Simulation summary

When the (001) surface of SrCuS2 [Cmcm] (9.0 Å film) is calculated with TM, the valence band maximum below the vacuum level is 4.76 eV. When the (001) surface of Be1 P2 [P41212] (film 8.5 angstroms in thickness) is calculated with MGGAC, the valence band maximum below the vacuum level is 5.93 eV. We ran r2SCAN on the (110) surface of ordered Mg0.5Hg0.5Se [I-42d] (film 10.6 angstroms in thickness) and found that its valence band maximum below the vacuum level is 6.05 eV. When the (100) surface of CaAl2Te4 [P4/nbm] (8.0 Å film) is calculated with r2SCAN, the valence band maximum below the vacuum level is 6.00 eV. When the (110) surface of TiGeO4 [C2/m] (10.5 Å film) is calculated with PBEsol+U, the valence band maximum below the vacuum level is 7.33 eV. We ran HISS on the (100) surface of Cs2 Pd1 Te2 [Immm] (film 4.1 angstroms in thickness) and found that its valence band maximum below the vacuum level is 4.11 eV. When a sheet of ScBiSb2Se6 [Cm] (1 layer) is calculated with SG4 (remark: doubtful), the valence band maximum below the vacuum level is 5.18 eV. We ran optPBE-vdW on the (0001) surface of CmCl3 [P63/m] (film 6.2 angstroms in thickness) and found that its valence band maximum below the vacuum level is 6.59 eV.